DFT results

RPBE-D3//r2SCAN+rVV10 gives bis(N,N'-diisopropylacetamidinato)nickel adsorbed on α-cristobalite SiO2(101) with 4.9 single silanols per nm² (molecular adsorption, coverage 0.61 nm⁻²) (remark: the same calculation in r2SCAN+rVV10 missed its lab check) an electronic adsorption energy ΔE$_{ads}$, exothermic negative of -1.69 eV. r2SCAN+rVV10 predicts that MoO$_{2}$Cl$_{2}$ on Si(100)-(2×1) where every dimer carries one NH$_{2}$ on one atom and one H on the other, the NH$_{2}$ always on the same side of the row (molecular adsorption, coverage 0.85 nm⁻²) (remark: not checked against measurements; at best metastable, as a reacted form is lower in r2SCAN+rVV10) has an electronic adsorption energy ΔE$_{ads}$, exothermic negative of -1.23 eV. RPA+rSE@PBEsol//r2SCAN+rVV10 predicts that EtOH adsorbed on chlorinated monoclinic HfO2(-111), with 2.3 terminal Cl and 6.9 bridging Cl per nm² (coverage 0.76 per nm², intact) (remark: not checked against measurements) has an electronic adsorption energy ΔE$_{ads}$, exothermic negative of -0.68 eV. HSE06-D3//r2SCAN+rVV10 predicts that F$_{2}$ on an a-Al$_{2}$O$_{3}$ slab with a surface density of 7.2 F per nm² (molecular adsorption, coverage 0.90 nm⁻²) (remark: not checked against measurements; one small patch, and a learned potential made the glass; the surface is metastable, as it has a lower form; at best metastable, as a reacted form is lower in r2SCAN+rVV10) has an electronic adsorption energy ΔE$_{ads}$, exothermic negative of -0.07 eV.